Computed values

crystal	space group	system	functional	remark	result
Ag3PTe4	Pmn21	(100) slab, thickness t = 8.7 Å	HSE06	-	calculated band-gap energy 1.6 eV
La2Pd4ZnAl3	C222	Tl(Al) (4-fold site), substituted fraction x = 1/9	mBEEF	-	DOS near EF (about ±0.4 eV) 0.640 states/eV per atom
Ti4Fe	I4/m	(101) surface, 11.0 Å film	rev-vdW-DF2	-	DOS near EF (about ±0.2 eV) 1.193 states/eV per atom
MgLaGa2Al	I-4m2	neutral V(Ga), periodic cell with 25 atoms	HSE06	-	DOS near EF (about ±0.4 eV) 0.279 states/eV per atom
Hf2IrSi2	P4/mbm	-	HSE06	doubtful: it includes the strain energy of another functional's geometry	E_form -1.1 eV per atom
Fe2AsPSe2	P21	-	r2SCAN	-	mh* (harmonic average over directions) 1.463 m_0; mixing energy relative to FePSe and FeAsSe in the P21/c structure 11.66 meV atom⁻¹
Bi3GaS3TeSe2	Pm	-	rev-vdW-DF2	-	mixing energy relative to Bi3GaS3Te3 and Bi3GaS3Se3 in the Pm structure 5.257 meV atom⁻¹; mh* (harmonic average over directions) 0.547 m_0
Ba8Ir4AlGa3	R3m	-	r2SCAN	-	crystallographic density Dx 5.815 g/cc; average nearest-neighbour interatomic distance 2.935 Å; cell parameter a 8.815 Å; lattice parameter c 26.78 Å; average distance from Al to its 3 nearest neighbors 2.522 Å; average distance from Ga to its 3 nearest neighbors 2.552 Å
Na5AuBr4	C2/m	-	HSE06	-	average distance from Br to its 6 nearest neighbors 2.994 Å
W3VS5Se3	P3m1	neutral v(S) (site 5 of 5), periodic cell with 36 atoms	PBEsol+DMFT	-	largest long-lived d-shell local moment in the paramagnetic state 0.513 μB; largest unscreened (instantaneous) d-shell local moment 1.841 μB
Pt5Cu	P4/mmm	(110) surface, 3.9 Å film	LDA	doubtful	DOS near EF (about ±0.2 eV) 1.586 states/eV per atom
LaScC	Pmmn	-	PET-OMat-S (machine-learned potential)	-	lowest optical-branch frequency at the BZ center (negative for an imaginary mode) 54.88 cm^-1
Ti3Ta3C4Si2	P-3m1	-	HSE12	-	DOS near EF (about ±0.4 eV) 0.260 states/eV per atom
MgScGa	-	(110) film, about 9 Å thick	PBEsol	-	valence band maximum below the vacuum level 3.9 eV
Bi3Te4	-	I(Te) (6-fold site) in a sheet, 25% I-doped	WC	doubtful	DOS near EF (about ±0.4 eV) 0.566 states/eV per atom
CaBiO2Cl	P21/m	(110) slab, thickness t = 10.2 Å	r2SCAN	-	surface energy γ 0.5 J m⁻²